Ir4PtAl5 (space group P4/mmm), Ge substituting for Al (next to 8 Ir), 1 in 20; PET-OMAD-S (machine-learned potential); ΔE_sub 1.96 eV
ordered AlP0.5As0.5 (space group C222), germanium on the arsenic site (site 1 of 2), on 1 of 12 sublattice sites; r2SCAN+SOC (remark: doubtful: it includes the strain energy of another functional's geometry); ΔE_sub 2.39 eV
Ti2WMoTe8 (space group Pmm2), Ta substituting for Mo, 1 in 4; HSE06 (remark: doubtful: it includes the strain energy of another functional's geometry); ΔE_sub -0.75 eV
Cu6ZnGa (space group P-6m2), silicon on the gallium site, on 1 of 6 sublattice sites; HSE06; ΔE_sub 0.34 eV
YSi3 (space group I4/mmm), lutetium on the yttrium site (17-fold site), on 1 of 8 sublattice sites; HSE06; ΔE_sub 0.34 eV
AgAlTe2 (space group I-42d), V substituting for Al, 1 in 8; r2SCAN+rVV10; ΔE_sub 0.82 eV
TaMo3S6Se2 (space group P-6m2), phosphorus on the sulfur site (site 3 of 3), on 1 of 18 sublattice sites; r2SCAN+D3(BJ); ΔE_sub 1.80 eV
LuVO4 (space group C2/c), scandium on the lutetium site, on 1 of 4 sublattice sites; r2SCAN; ΔE_sub 0.78 eV
Hf2TiSSe5 (space group P3m1), arsenic on the sulfur site, on 1 of 4 sublattice sites; r2SCAN-L (remark: doubtful: it includes the strain energy of another functional's geometry); ΔE_sub 2.66 eV
La4Cu2O (space group I4/mmm), fluorine on the oxygen site, on 1 of 5 sublattice sites; SOGGA11 (remark: doubtful: it includes the strain energy of another functional's geometry); ΔE_sub 0.49 eV
Mg3RhIn3 (space group P63/mmc), Zn substituting for In, 1 in 12; PBEsol; ΔE_sub 0.30 eV
4Hc-TaSe2, hafnium on the tantalum site (site 1 of 2), on 1 of 16 sublattice sites; PET-MAD-S 1.6 (machine-learned potential) (remark: doubtful: it includes the strain energy of another functional's geometry); ΔE_sub -0.89 eV
y-Y2Si2O7, sulfur on the oxygen site (site 5 of 5), on 1 of 28 sublattice sites; PBEsol (remark: doubtful: the cell isn't fully relaxed); ΔE_sub 3.71 eV
MgLaPtGe2 (space group I-4m2), Co substituting for Pt, 1 in 5; PBEsol; ΔE_sub 1.57 eV
2H-Ge, substitutional nitrogen dopant, on 1 of 48 sublattice sites; HSE06 (remark: doubtful); ΔE_sub 2.80 eV
Pt9Sn2Sb (space group P4/mmm), iron on the platinum site (site 2 of 4), on 1 of 18 sublattice sites; r2SCAN (remark: doubtful); ΔE_sub 0.57 eV
SrCaZnPAs (space group Cmc21), indium on the zinc site, on 1 of 6 sublattice sites; HSE06 (remark: doubtful: it includes the strain energy of another functional's geometry); ΔE_sub 1.44 eV
monoclinic NbTe2, gold on the niobium site (site 2 of 2), on 1 of 9 sublattice sites; PBEsol; ΔE_sub 1.91 eV
Hf4C2SbTe (space group P-6m2), silicon on the carbon site, on 1 of 8 sublattice sites; r2SCAN; ΔE_sub 1.74 eV
Sc2Ir3Rh3B4 (space group P2/m), platinum on the rhodium site (site 1 of 3), on 1 of 6 sublattice sites; SevenNet-0 (machine-learned potential); ΔE_sub 0.01 eV
GaAl5PAs5 (space group Pmm2), silicon on the phosphorus site, on 1 of 4 sublattice sites; PBEsol; ΔE_sub 2.03 eV
Ag8As (space group I4/mmm), palladium on the silver site (next to 10 Ag and 2 As), on 1 of 24 sublattice sites; SevenNet-l3i5 (machine-learned potential); ΔE_sub -0.48 eV
L12 TiRh3, magnesium on the rhodium site, on 1 of 24 sublattice sites; r2SCAN+SOC (remark: doubtful: it includes the strain energy of another functional's geometry); ΔE_sub 0.50 eV
Zn2SiO4-V (space group Imma), gallium on the silicon site, on 1 of 4 sublattice sites; PBEsol+D3(BJ) (remark: doubtful: it includes the strain energy of another functional's geometry); ΔE_sub 4.10 eV
CdZn5O6 (space group Pm), manganese on the zinc site (site 4 of 5), on 1 of 10 sublattice sites; PBEsol; ΔE_sub 0.42 eV
In2Ga5Sb7 (space group P1), tellurium on the antimony site (site 5 of 7), on 1 of 14 sublattice sites; PET-MAD-S 1.6 (machine-learned potential); ΔE_sub -0.06 eV
CaPdSi (space group P21/c), platinum on the palladium site, on 1 of 8 sublattice sites; PBEsol; ΔE_sub -0.52 eV
Y3AuAl3Ge2 (space group P31m), lutetium on the yttrium site, on 1 of 9 sublattice sites; HSE06; ΔE_sub 0.24 eV
M-YTaO4, bismuth on the yttrium site, on 1 of 8 sublattice sites; r2SCAN+D3(BJ)-ATM; ΔE_sub 7.22 eV
orthorhombic La2CuO4, gallium on the copper site, on 1 of 4 sublattice sites; r2SCAN; ΔE_sub -2.26 eV
LaPdPb (space group P31m), Mg substituting for Pb, 1 in 9; HSE06 (remark: doubtful: it includes the strain energy of another functional's geometry); ΔE_sub 0.52 eV
Zr2TiMoC4 (space group R3m), germanium on the carbon site (next to 3 Mo and 3 Zr), on 1 of 16 sublattice sites; LDA (remark: doubtful: it includes the strain energy of another functional's geometry); ΔE_sub 1.90 eV